Computed values

Si2C3 [R3m] was studied in GFN1-xTB (tight binding) (remark: doubtful: it relaxed to a cell whose proportions differ from the given one's by over 8%), where its density of electronic states g(E) within roughly 0.2 eV on either side of the Fermi level equals 0.122 states/eV per atom.

Within DFT (r2SCAN), Ag is found to have a density of electronic states g(E) within roughly 0.2 eV on either side of the Fermi level of 0.262 states/eV per atom and a Fermi velocity averaged over the Fermi surface of 14.63 10⁵ m/s.

Ba2FeTaO6 [P4/mmm] (at 12 GPa) was studied in DFT (PBEsol), where its density of electronic states g(E) within roughly 0.2 eV on either side of the Fermi level equals 0.261 states/eV per atom, its DOS spin polarization near E$_{F}$ equals -39.39 % and its largest single-site spin moment (m$_{max}$) equals 2.791 Bohr magnetons.

Within PBE+D3(BJ), ReSTe [P-6m2] (at 8 GPa) is found to have a density of electronic states g(E) within roughly 0.2 eV on either side of the Fermi level of 0.734 states/eV per atom and a DOS spin polarization near E$_{F}$ of 12.32 %.

Li$_{2}$AgBi [Fm$\bar{3}$m, no. 225] was studied in DFT (PBE), where its density of electronic states g(E) within roughly 0.2 eV on either side of the Fermi level equals 0.319 states/eV per atom and its Fermi velocity averaged over the Fermi surface equals 6.878 10⁵ m/s.

Within revPBE, NiP$_{2}$S$_{4}$ [C2/m, no. 12] (lattice fixed to that of NiV$_{2}$S$_{4}$) is found to have a density of electronic states g(E) within roughly 0.2 eV on either side of the Fermi level of 0.412 states/eV per atom.

Within DFT (PBE), hexagonal Co$_{2}$Ge is found to have a density of electronic states g(E) within roughly 0.2 eV on either side of the Fermi level of 1.066 states/eV per atom.

Within r²SCAN+D3(BJ), SiC [P$\bar{6}$m2, no. 187] is found to have a density of electronic states g(E) within roughly 0.2 eV on either side of the Fermi level of 0.257 states/eV per atom, a Fermi velocity averaged over the Fermi surface of 11.48 10⁵ m/s and a ΔE relative to Pmma of 941.5 meV/atom.

Within DFT (LDA), SnGe [P$\bar{3}$m1, no. 164] is found to have a density of electronic states g(E) within roughly 0.2 eV on either side of the Fermi level of 0.227 states/eV per atom and a Fermi velocity averaged over the Fermi surface of 4.603 10⁵ m/s.

Within optB88-vdW, C15 ZrFe2 [Fd-3m] (-2.25% uniaxial strain along [110]) is found to have a density of electronic states g(E) within roughly 0.2 eV on either side of the Fermi level of 1.070 states/eV per atom, a DOS spin polarization near E$_{F}$ of -17.75 % and a largest single-site spin moment (m$_{max}$) of 1.623 Bohr magnetons. When unstrained ZrFe2 (MgCu2 type, Fd-3m) is measured, the ordered moment is 1.56 μB (for Fe).

Within DFT (PBEsol), MnPtNi$_{6}$ [P4/mmm, no. 123] (under uniaxial strain of -1% in the [110] direction) is found to have a density of electronic states g(E) within roughly 0.2 eV on either side of the Fermi level of 1.579 states/eV per atom, a DOS spin polarization near E$_{F}$ of -30.17 %, a largest single-site spin moment (m$_{max}$) of 3.084 Bohr magnetons, a strain energy per atom of 1.017 meV/atom and an axial stress under uniaxial loading (tensile positive) of -2.930 GPa.

Within AM05, Mn$_{2}$AsCl [P3m1, no. 156] (remark: not the ground state) is found to have a density of electronic states g(E) within roughly 0.2 eV on either side of the Fermi level of 0.866 states/eV per atom, a Fermi velocity averaged over the Fermi surface of 1.875 10⁵ m/s, a DOS spin polarization near E$_{F}$ of -67.41 % and a largest single-site spin moment (m$_{max}$) of 4.160 Bohr magnetons.

TiZrSi$_{4}$ [Amm2, no. 38] was studied in DFT (r2SCAN), where its density of electronic states g(E) within roughly 0.2 eV on either side of the Fermi level equals 0.204 states/eV per atom.

FeB-type TiSi [Pnma] (at 6 GPa) was studied in PW91, where its density of electronic states g(E) within roughly 0.2 eV on either side of the Fermi level equals 0.297 states/eV per atom.

RuOS [Cmmm, no. 65] was studied in DFT (PBE), where its density of electronic states g(E) within roughly 0.2 eV on either side of the Fermi level equals 0.676 states/eV per atom.

Within rev-vdW-DF2, an atomically thin sheet of PtSe is found to have a density of electronic states g(E) within roughly 0.2 eV on either side of the Fermi level of 0.652 states/eV per atom.

Within PBE+D3(BJ), VPtSSe$_{3}$ [P3m1, no. 156] is found to have a density of electronic states g(E) within roughly 0.2 eV on either side of the Fermi level of 0.460 states/eV per atom, a DOS spin polarization near E$_{F}$ of 76.56 % and a largest single-site spin moment (m$_{max}$) of 1.265 Bohr magnetons.

Pb$_{2}$NbSnO$_{6}$ [P4mm, no. 99] was studied in WC, where its density of electronic states g(E) within roughly 0.2 eV on either side of the Fermi level equals 0.137 states/eV per atom.

Within revPBE, PdAuSn$_{8}$ [C222, no. 21] (under uniaxial strain of +3% in the [010] direction) is found to have a density of electronic states g(E) within roughly 0.2 eV on either side of the Fermi level of 0.458 states/eV per atom.

HfNb$_{2}$Si$_{6}$ [C222, no. 21] was studied in LAK, where its density of electronic states g(E) within roughly 0.2 eV on either side of the Fermi level equals 0.209 states/eV per atom.

NiAl$_{5}$ [C2/m, no. 12] was studied in DFT (LDA), where its density of electronic states g(E) within roughly 0.2 eV on either side of the Fermi level equals 0.385 states/eV per atom.

Within DFT (r2SCAN), AlNbRu$_{2}$ [P4/mmm, no. 123] is found to have a density of electronic states g(E) within roughly 0.2 eV on either side of the Fermi level of 0.281 states/eV per atom and a Fermi velocity averaged over the Fermi surface of 4.727 10⁵ m/s.

Within DFT (PBEsol), full-Heusler MnNi$_{2}$Al (uniaxial ε_[001] = +3%, ε$_{⊥}$ = 0) is found to have a density of electronic states g(E) within roughly 0.2 eV on either side of the Fermi level of 0.676 states/eV per atom, a Fermi velocity averaged over the Fermi surface of 4.311 10⁵ m/s, a DOS spin polarization near E$_{F}$ of -34.08 %, a largest single-site spin moment (m$_{max}$) of 3.256 Bohr magnetons, a strain energy per atom of 5.525 meV/atom and an axial stress under uniaxial loading (tensile positive) of 5.025 GPa.

Sr2TiNbO6 [P4/mmm] was studied in DFT (PBEsol), where its density of electronic states g(E) within roughly 0.2 eV on either side of the Fermi level equals 0.199 states/eV per atom.

Within DFT (r2SCAN), AgCuAl$_{2}$ [Pmm2, no. 25] (under uniaxial strain of +4.5% in the [001] direction) is found to have a density of electronic states g(E) within roughly 0.2 eV on either side of the Fermi level of 0.241 states/eV per atom, a Fermi velocity averaged over the Fermi surface of 8.683 10⁵ m/s, a strain energy per atom of 8.193 meV/atom and an axial stress under uniaxial loading (tensile positive) of 3.597 GPa.

Within optB88-vdW, TiMoS$_{4}$ [Pm, no. 6] is found to have a density of electronic states g(E) within roughly 0.2 eV on either side of the Fermi level of 0.620 states/eV per atom.

PbCdSe$_{2}$ [P4/mmm, no. 123] (under an applied pressure of 1.5 GPa) was studied in DFT (PBEsol), where its density of electronic states g(E) within roughly 0.2 eV on either side of the Fermi level equals 0.175 states/eV per atom and its Fermi velocity averaged over the Fermi surface equals 6.723 10⁵ m/s.

Within DFT (PBE), ψ-Au$_{3}$In$_{2}$ (+1.2% (0001) biaxial strain) is found to have a density of electronic states g(E) within roughly 0.2 eV on either side of the Fermi level of 0.296 states/eV per atom, a strain energy per atom of 2.725 meV/atom and a mean in-plane normal stress in the tension-positive convention of 1.672 GPa.

Within DFT (PBEsol), Ni$_{3}$Cu$_{3}$Sn$_{2}$ [Pmm2, no. 25] (-1% (001) biaxial strain) is found to have a density of electronic states g(E) within roughly 0.2 eV on either side of the Fermi level of 0.547 states/eV per atom, a strain energy per atom of 1.683 meV/atom and a mean in-plane normal stress in the tension-positive convention of -2.019 GPa.

Within DFT (PBEsol), SnMoSSe3 [P3m1] is found to have a density of electronic states g(E) within roughly 0.2 eV on either side of the Fermi level of 0.359 states/eV per atom.

WTiO$_{4}$ [Cmmm, no. 65] (under an applied pressure of 6 GPa) was studied in DFT (PBEsol), where its density of electronic states g(E) within roughly 0.2 eV on either side of the Fermi level equals 0.565 states/eV per atom.

α-MnTe [P63/mmc] (-3% biaxial strain in the (0001) plane) was studied in DFT (PBE) (remark: doubtful), where its density of electronic states g(E) within roughly 0.2 eV on either side of the Fermi level equals 0.188 states/eV per atom and its strain energy per atom equals 10.87 meV/atom.